First-principles data

With PBEsol, we obtain for a neutral vacancy on the tungsten sublattice in Ti$_2$WSi$_2$ [P4/mbm, tetragonal] (30-atom simulation cell, with respect to the elemental phases) an energy of formation of 2.8 eV.
With r²SCAN+rVV10+SOC, we obtain for neutral nitrogen in an interstitial position in Sc$_8$SnSb$_5$ [I-4, tetragonal] (28-atom simulation cell, with respect to the elemental phases) (remark: doubtful: it includes the strain energy of another functional's geometry) an energy of formation of -0.8 eV.
With LDA, we obtain for neutral gallium on the antimony site (next to 6 Ga) in In$_2$Ga$_2$PSb$_3$ [R-3m, rhombohedral] (32-atom simulation cell, with respect to the elemental phases) (remark: doubtful: it includes the strain energy of another functional's geometry) an energy of formation of 0.2 eV.
With r2SCAN, we obtain for neutral lutetium on the sodium site (site 1 of 2) in Na$_3$LuCl$_6$ [R-3, rhombohedral] (30-atom simulation cell, with respect to the elemental phases) an energy of formation of 3.8 eV.
Calculations on a neutral vacancy on the antimony sublattice in Sc$_{10}$Sn$_3$Sb$_3$ [P-62m, hexagonal] (32-atom simulation cell, with respect to the elemental phases) with LDA (remark: doubtful: it includes the strain energy of another functional's geometry) yield an energy of formation of 4.4 eV.
Calculations on a neutral Sb vacancy in SrCa8Sb6 [R-3] (30-atom cell, from the pure elements) with PET-OMat-S (machine-learned potential) yield an energy of formation of 3.2 eV.
With r²SCAN+D3(BJ)-ATM+SOC, we obtain for a neutral native phosphorus interstitial in TaP [I4$_1$md, tetragonal] (phosphorus-rich, 36 atoms/cell) (remark: doubtful: it includes the strain energy of another functional's geometry) an energy of formation of 4.4 eV.
With PBEsol, we obtain for a neutral vacancy on the tantalum sublattice (site 1 of 2) in Ta$_3$Sn [P4/mmm, tetragonal] (tin-rich, 32 atoms/cell) an energy of formation of 2.4 eV.
Calculations on a neutral native sulfur interstitial in Hg$_3$Zn$_5$SSe$_7$ [Pm, monoclinic] (32-atom simulation cell, with respect to the elemental phases) with HSE06 (remark: doubtful: it includes the strain energy of another functional's geometry) yield an energy of formation of 1.7 eV.
Calculations on a neutral vacancy on the germanium sublattice in GeSi$_2$ [P6$_3$/mmc, hexagonal] (silicon-rich, 36 atoms/cell) with PBEsol yield an energy of formation of 2.3 eV.
Calculations on a neutral vacancy on the iridium sublattice (site 2 of 2) in MnIr$_3$ [I4/mmm, tetragonal] (manganese-rich, 32 atoms/cell) with r2SCAN yield an energy of formation of 1.7 eV.
With r2SCAN, we obtain for neutral nickel on the germanium site (site 1 of 5) in Ti$_5$Pt$_4$NiGe$_5$ [Cm, monoclinic] (45-atom simulation cell, with respect to the elemental phases) an energy of formation of 3.4 eV.
Calculations on a neutral vacancy on the vanadium sublattice (next to 6 N) in Nb$_2$VCN$_2$ [P3m1, trigonal] (48-atom simulation cell, with respect to the elemental phases) with PBEsol yield an energy of formation of 2.7 eV.
Calculations on a neutral vacancy on the aluminum sublattice in HfCrRuAl [F-43m, cubic] (32-atom simulation cell, with respect to the elemental phases) with PBEsol yield an energy of formation of 4.8 eV.
With rVV10, we obtain for a neutral Hf interstitial in HfZrS3Te [P2/m] (24-atom cell, from the pure elements) an energy of formation of -1.1 eV.
With LDA, we obtain for neutral iodine on the gold site in Ba$_2$AuO$_2$I [R-3m, rhombohedral] (24-atom simulation cell, with respect to the elemental phases) (remark: doubtful: it includes the strain energy of another functional's geometry) an energy of formation of -1.2 eV.
Calculations on a neutral O interstitial in Y6PtIn2 [P-62m] (27-atom cell, from the pure elements) with LDA (remark: doubtful: it includes the strain energy of another functional's geometry) yield an energy of formation of -6.6 eV.
Calculations on a neutral vacancy on the oxygen sublattice in LiH$_3$N$_3$C$_3$O$_3$Cl [R3m, rhombohedral] (28-atom simulation cell, with respect to the elemental phases) with PBEsol yield an energy of formation of 4.4 eV.
With r2SCAN, we obtain for a neutral native rubidium interstitial in elpasolite Rb$_2$NaInF$_6$ (30-atom simulation cell, with respect to the elemental phases) (remark: doubtful: a missing or small moment may come from starting with too little spin, or none) an energy of formation of 3.8 eV.
Calculations on a neutral native indium interstitial in CuIn [I4/m, tetragonal] (indium-rich, 24 atoms/cell) with r²SCAN+SOC (remark: doubtful: it includes the strain energy of another functional's geometry) yield an energy of formation of 0.7 eV.
Calculations on a neutral vacancy on the silicon sublattice (6-fold site) in Sr$_{10}$Si$_{10}$O [C2/m, monoclinic] (42-atom simulation cell, with respect to the elemental phases) with PBEsol yield an energy of formation of 1.6 eV.
With HSE06, we obtain for a neutral vacancy on the lanthanum sublattice (site 1 of 3) in La$_5$Pt$_2$Sn [Fmmm, orthorhombic] (32-atom simulation cell, with respect to the elemental phases) (remark: doubtful: it includes the strain energy of another functional's geometry) an energy of formation of 1.1 eV.
With r2SCAN, we obtain for a neutral Ti-on-Ga antisite in Ti2Ga [I4/mmm] (27-atom cell, Ga-rich) an energy of formation of 1.8 eV.
Calculations on a neutral vacancy on the tin sublattice in Hf$_2$ZrSn$_2$Se$_{10}$ [P-1, triclinic] (30-atom simulation cell, with respect to the elemental phases) with PET-MAD-S 1.6 (machine-learned potential) (remark: doubtful: it includes the strain energy of another functional's geometry) yield an energy of formation of 3.7 eV.
Calculations on a neutral O interstitial in Ga3N2P [R3] (24-atom cell, from the pure elements) with r²SCAN+D3(BJ)-ATM yield an energy of formation of -0.6 eV.
With PET-OMat-S (machine-learned potential), we obtain for a neutral Ge vacancy (site 3 of 6) in Ge3Si2 [Imm2] (30-atom cell, Ge-rich) an energy of formation of 2.9 eV.
With PBEsol, we obtain for a neutral vacancy on the copper sublattice in Ir$_7$Cu [Fm-3m, cubic] (iridium-rich, 32 atoms/cell) an energy of formation of 2.0 eV.
With WC, we obtain for neutral magnesium on the zinc site in a sheet of MgZnBi (24-atom simulation cell, with respect to the elemental phases) (remark: doubtful: it includes the strain energy of another functional's geometry) an energy of formation of -0.2 eV.
Calculations on a neutral Fe-on-Al antisite (14-fold site) in NdFe4Al8 [I4/mmm] (26-atom cell, from the pure elements) with PBEsol yield an energy of formation of 1.0 eV.
With SevenNet-0+D3(BJ) (machine-learned potential), we obtain for a neutral vacancy on the indium sublattice in InTeI [C2/m, monoclinic] (36-atom simulation cell, with respect to the elemental phases) an energy of formation of 2.0 eV.
With PBEsol, we obtain for a neutral Zr vacancy in ZrRh2Cu [Fm-3m] (32-atom cell, from the pure elements) an energy of formation of 4.4 eV.
With PET-MAD-S 1.6 (machine-learned potential), we obtain for neutral hafnium on the niobium site (site 2 of 3) in HfNb$_6$AlC$_4$ [P-6m2, hexagonal] (48-atom simulation cell, with respect to the elemental phases) an energy of formation of -0.5 eV.